Within DFT (r2SCAN), Ga3Zn4AgLa2 [P-4m2] is found to have a Zn 3d electron count per atom (filled states) of 9.9, a normalized first moment of the occupied Zn 3d projected density of states about EF of -7.40 eV, a Ga 4s electron count per atom (filled states) of 1.4, a normalized first moment of the occupied Ga 4s projected density of states about EF of -6.40 eV, a Ga 4p electron count per atom (filled states) of 2.9 and a normalized first moment of the occupied Ga 4p projected density of states about EF of -2.34 eV.
V3Mo2Cr2 [C2/m] was studied in DFT (r2SCAN), where its V 3d electron count per atom (filled states) equals 3.9, its normalized first moment of the occupied V 3d projected density of states about EF equals -1.44 eV, its Mo 4d electron count per atom (filled states) equals 5.3, its normalized first moment of the occupied Mo 4d projected density of states about EF equals -2.58 eV, its Cr 3d electron count per atom (filled states) equals 5.1 and its normalized first moment of the occupied Cr 3d projected density of states about EF equals -1.78 eV.
Cu4Sr2SbAs3 [P-4m2] was studied in DFT (r2SCAN), where its As 4s electron count per atom (filled states) equals 1.8, its normalized first moment of the occupied As 4s projected density of states about EF equals -11.15 eV, its As 4p electron count per atom (filled states) equals 4.3 and its normalized first moment of the occupied As 4p projected density of states about EF equals -3.30 eV.
Within r²SCAN+rVV10, AuCaSr2N [P4/mmm] is found to have an Au 5d electron count per atom (filled states) of 9.9, a normalized first moment of the occupied Au 5d projected density of states about EF of -4.37 eV, a N 2p electron count per atom (filled states) of 4.9 and a normalized first moment of the occupied N 2p projected density of states about EF of -1.79 eV.
Within r²SCAN+U, LaFeO4 [P-1] is found to have a La 5d electron count per atom (filled states) of 1.1, a band center ε_5d − E_VBM of occupied La states of -2.85 eV, a La 4f electron count per atom (filled states) of 0.2, a band center ε_4f − E_VBM of occupied La states of -1.70 eV, a Fe 3d electron count per atom (filled states) of 6.0 and a band center ε_3d − E_VBM of occupied Fe states of -3.39 eV.
K3Cr(O2)4 [I-42m] was studied in DFT (r2SCAN), where its K 3p electron count per atom (filled states) equals 6.0, its band center ε_3p − E_VBM of occupied K states equals -12.50 eV, its Cr 3d electron count per atom (filled states) equals 3.9, its band center ε_3d − E_VBM of occupied Cr states equals -3.18 eV, its O 2p electron count per atom (filled states) equals 4.4 and its band center ε_2p − E_VBM of occupied O states equals -3.83 eV.
Within r²SCAN+rVV10, PdCa3Sb3 [C2/m] is found to have a Pd 4d electron count per atom (filled states) of 9.5, a normalized first moment of the occupied Pd 4d projected density of states about EF of -3.20 eV, a Sb 5s electron count per atom (filled states) of 1.7, a normalized first moment of the occupied Sb 5s projected density of states about EF of -9.60 eV, a Sb 5p electron count per atom (filled states) of 4.3 and a normalized first moment of the occupied Sb 5p projected density of states about EF of -2.76 eV.
Within DFT (r2SCAN), Co2Y2La3 [C2/m] is found to have a La 5d electron count per atom (filled states) of 2.5, a normalized first moment of the occupied La 5d projected density of states about EF of -1.44 eV, a La 4f electron count per atom (filled states) of 0.2, a normalized first moment of the occupied La 4f projected density of states about EF of -1.11 eV, an Y 4d electron count per atom (filled states) of 1.9 and a normalized first moment of the occupied Y 4d projected density of states about EF of -1.24 eV.
Within DFT (r2SCAN), full-Heusler VMn2Si is found to have a Mn 3d electron count per atom (filled states) of 6.1, a normalized first moment of the occupied Mn 3d projected density of states about EF of -2.13 eV, a V 3d electron count per atom (filled states) of 3.9, a normalized first moment of the occupied V 3d projected density of states about EF of -2.68 eV, a Si 3p electron count per atom (filled states) of 3.1 and a normalized first moment of the occupied Si 3p projected density of states about EF of -4.65 eV.
CuLaGe2 [Cmcm] was studied in DFT (r2SCAN), where its La 5d electron count per atom (filled states) equals 2.2, its normalized first moment of the occupied La 5d projected density of states about EF equals -2.79 eV, its La 4f electron count per atom (filled states) equals 0.2, its normalized first moment of the occupied La 4f projected density of states about EF equals -1.85 eV, its Cu 3d electron count per atom (filled states) equals 9.7 and its normalized first moment of the occupied Cu 3d projected density of states about EF equals -3.76 eV.
Rh2Zr2Mg [Immm] was studied in DFT (r2SCAN), where its Zr 4d electron count per atom (filled states) equals 3.1, its normalized first moment of the occupied Zr 4d projected density of states about EF equals -2.33 eV, its Rh 4d electron count per atom (filled states) equals 8.4 and its normalized first moment of the occupied Rh 4d projected density of states about EF equals -2.92 eV.
Within r²SCAN+rVV10, CdMg2Cs3Cl9 [P-3m1] is found to have a Cs 5p electron count per atom (filled states) of 6.0, a band center ε_5p − E_VBM of occupied Cs states of -5.64 eV, a Cd 4d electron count per atom (filled states) of 10, a band center ε_4d − E_VBM of occupied Cd states of -6.65 eV, a Cl 3p electron count per atom (filled states) of 5.8 and a band center ε_3p − E_VBM of occupied Cl states of -1.20 eV.